Simulation summary

| crystal | symmetry | system | method | magnetization M [μB/atom] |
|---|---|---|---|---|
| Pu2O3 | P-3m1 | (0001) surface, 11.7 Å film | DFT (PBEsol) | 2.0 |